We ran HSE06 hybrid DFT on Y_W–H_ad complex in free-standing monolayer 2H-WS2 (remark: the same atoms are lower as another defect; a charge is only barely stable; such values missed their lab check) and found that its E(+/0) - E_VBM is 0.04 eV, its E_CBM - E(+/0) is 2.32 eV and its ε(+1/0) − E_vac is -6.07 eV.
When amorphous TiO2 with one added Ir atom (averaged over the lowest-energy site in each cell) is calculated with r2SCAN+rVV10 on r2SCAN geometries (remark: not checked against measurements; a learned potential made the glass), the E(3+/+) - E_VBM is 2.13 eV.
We ran r2SCAN+rVV10 on Fe on Mo's site beside O on S's site in free-standing monolayer 2H-MoS2 (remark: such values missed their lab check) and found that its E(-/2-) - E_VBM is 2.21 eV, its E_CBM - E(-/2-) is -0.44 eV and its ε(-1/-2) − E_vac is -3.95 eV.
We ran HSE06 hybrid DFT on a N dopant on an O site in B-tantalum pentoxide (site 8f (2 × Ta, mean bond length 1.92 Å)) (remark: an unsure finite-size correction; the host's gap is unsure; not checked against measurements) and found that its E(5+/4+) - E_VBM is 2.12 eV and its E_CBM - E(5+/4+) is 2.63 eV.
We ran G0W0 from r2SCAN + r2SCAN+rVV10 relaxation energies on Pt on Mo's site in 2H-MoSe2 (space group P63/mmc) (remark: spin-orbit coupling matters here, and is left out; less sure for a partly filled d or f shell; a charge may not be stable; a doubtful quasiparticle; not converged with the cell's size; not checked against measurements) and found that its E(-/2-) - E_VBM is 1.26 eV.
We ran G0W0 from r2SCAN + r2SCAN+rVV10 relaxation energies on an interstitial Si atom in AlGaSb2 (space group No. 115) (chemically ordered alloy) (remark: a lower state may be missing; spin-orbit coupling matters here, and is left out; not converged with the cell's size; not checked against measurements) and found that its E(2+/0) - E_VBM is 0.67 eV and its E(0/-) - E_VBM is 1.08 eV.
When the Bi–O complex (Bi_Ge–O_i) in diamond-cubic germanium (space group No. 227) (spin state with total moment 1 μB for defect charge 0 and 0 μB for defect charge -1) is calculated with DD-r2SCAN (remark: one charge is never the lowest (negative U); the pair isn't bound at some charges), the E(0/-) - E_VBM is 0.34 eV and the E_CBM - E(0/-) is 0.37 eV.
We ran r2SCAN meta-GGA on the Y–O complex (Y_La–O_i) in hexagonal lanthanum oxide (global-minimum configuration found for each charge state) (remark: not checked against measurements) and found that its E(2+/0) - E_VBM is 0.25 eV, its ∂(ε(+2/0) − E_VBM)/∂P is -28 meV/GPa and its pressure coefficient of the (+2/0) transition level relative to the conduction band, as depth below the CBM is 30 meV/GPa.
We ran DD-RSH-CAM on an interstitial As atom in rocksalt lead selenide (remark: a lower state may be missing; spin-orbit coupling matters here, and is left out; this method missed its lab check) and found that its E(+/-) - E_VBM is 0.31 eV and its E_CBM - E(+/-) is 0.23 eV.
When the C–vacancy complex (C_Si–V_O) in quartz (silica) (space group No. 154) (spin state with total moment 0 μB for defect charge -2 and 1 μB for defect charge -3, metastable form of the defect at charge -2) is calculated with HSE06 hybrid DFT (remark: it has rearranged away from the named sites; an unsure charge correction), the E(2-/3-) - E_VBM is 7.49 eV and the E_CBM - E(2-/3-) is 0.34 eV.
We ran dielectric-dependent range-separated hybrid r2SCAN on freestanding monolayer h-BN with Hf substituted at the B site (remark: depends on the cell's size; the electrons may not be bound; such values missed their lab check) and found that its E(0/-) - E_VBM is 7.12 eV and its ε(0/-1) − E_vac is -0.72 eV.
We ran r2SCAN meta-GGA on the Mg–vacancy complex (Mg_Al–V_Al) in α-alumina (space group No. 167) (global-minimum configuration found for each charge state) (remark: the spin is unsure; the pair may not be bound; its two charges lie on unlike sites or axes; not checked against measurements) and found that its E(-/2-) - E_VBM is 0.70 eV, its ∂(ε(-1/-2) − E_VBM)/∂P is 19 meV/GPa and its pressure coefficient of the (-1/-2) transition level relative to the conduction band, as depth below the CBM is 31 meV/GPa.
When the Ga–Nb complex (Ga_Zr–Nb_Zr) in monoclinic zirconia (space group No. 14) (global-minimum configuration found for each charge state) is calculated with DD-r2SCAN (remark: the pair may not be bound; its two charges lie on unlike sites or axes; not checked against measurements), the E(-/2-) - E_VBM is 4.98 eV, the ∂(ε(-1/-2) − E_VBM)/∂P is 25 meV/GPa and the pressure coefficient of the (-1/-2) transition level relative to the conduction band, as depth below the CBM is -24 meV/GPa.
We ran HSE06 hybrid DFT on an interstitial Ag atom in MgO2Zn (space group No. 26) (chemically ordered alloy) (remark: a lower state may be missing; less sure for a partly filled d or f shell; the host's gap may be too narrow; this method missed its lab check) and found that its E(2+/+) - E_VBM is 0.34 eV and its E_CBM - E(2+/+) is 3.53 eV.
When an Au dopant on an Y site in rhombohedral yttrium oxyfluoride (space group No. 166) is calculated with HSE06 hybrid DFT (remark: spin-orbit coupling matters here, and is left out; less sure for a partly filled d or f shell; the host's gap may be too narrow), the E(2-/4-) - E_VBM is 5.32 eV and the E_CBM - E(2-/4-) is 1.32 eV.
When a Re dopant on a Li site in ferroelectric lithium niobate is calculated with DD-RSH-CAM (remark: spin-orbit coupling matters here, and is left out; less sure for a partly filled d or f shell; a charge may not be stable), the E(5+/4+) - E_VBM is 2.84 eV, the E_CBM - E(5+/4+) is 3.35 eV, the E(4+/3+) - E_VBM is 3.05 eV and the E_CBM - E(4+/3+) is 3.14 eV.
We ran r2SCAN with HSE06 band edges on a Pd dopant on a Li site in LiNbO3-type lithium tantalate (remark: less sure for a partly filled d or f shell; a charge may not be stable; the host's gap is unsure) and found that its E(3+/2+) - E_VBM is 2.42 eV, its E_CBM - E(3+/2+) is 3.02 eV, its E(2+/+) - E_VBM is 2.48 eV, its E_CBM - E(2+/+) is 2.96 eV, its E(+/0) - E_VBM is 3.54 eV and its E_CBM - E(+/0) is 1.89 eV.
When the La–Sc complex (La_Zr–Sc_Hf) in HZO (space group No. 7) (chemically ordered alloy, most stable configuration at every charge state) is calculated with DD-r2SCAN (remark: the pair may not be bound; its two charges lie on unlike sites or axes; not checked against measurements), the E(0/2-) - E_VBM is 1.58 eV, the ∂(ε(0/-2) − E_VBM)/∂P is 6 meV/GPa and the pressure coefficient of the (0/-2) transition level relative to the conduction band, as depth below the CBM is 8 meV/GPa.
When a Br dopant on a Sb site in Al2AsSb (space group No. 115) (chemically ordered alloy) is calculated with r2SCAN+rVV10 with HSE06 band edges (remark: spin-orbit coupling matters here, and is left out), the E(2+/0) - E_VBM is 0.81 eV and the E_CBM - E(2+/0) is 0.52 eV.
When a N dopant on an O site in rhombohedral perovskite lanthanum aluminate (spin state with total moment 2 μB for defect charge +1 and 1 μB for defect charge 0) is calculated with HSE06 hybrid DFT (remark: one charge is never the lowest (negative U); the spin is unsure), the E(+/0) - E_VBM is 1.26 eV and the E_CBM - E(+/0) is 4.20 eV.
We ran r2SCAN meta-GGA on the N–Y complex (N_O–Y_Ge) in α-quartz germanium dioxide (space group No. 152) (global-minimum configuration found for each charge state) (remark: the pair may not be bound; its two charges lie on unlike sites or axes; not checked against measurements) and found that its E(0/-) - E_VBM is 2.67 eV, its ∂(ε(0/-1) − E_VBM)/∂P is 11 meV/GPa and its pressure coefficient of the (0/-1) transition level relative to the conduction band, as depth below the CBM is 31 meV/GPa.
We ran DD-r2SCAN on the Ca–Cd complex (Ca_Ga–Cd_Ga) in wurtzite gallium nitride (spin state with total moment 0 μB for defect charge 0 and 1 μB for defect charge -1) (remark: the spin is unsure; may be a broken-symmetry spin state) and found that its E(0/-) - E_VBM is 0.68 eV and its E_CBM - E(0/-) is 3.01 eV.
When a Be dopant on a Ca site in calcium fluoride (space group No. 225) is calculated with r2SCAN with HSE06 band edges (remark: the host's gap may be too narrow), the E(0/2-) - E_VBM is 8.97 eV and the E_CBM - E(0/2-) is 0.47 eV.
When Pd on Ga's site in CuAu-I ordered InGaAs2 (space group P-4m2) (net spin 1 μB at charge 0 and 0 μB at charge -1) is calculated with HSE06 hybrid DFT, the E(0/-) - E_VBM is 0.38 eV and the E_CBM - E(0/-) is 0.25 eV.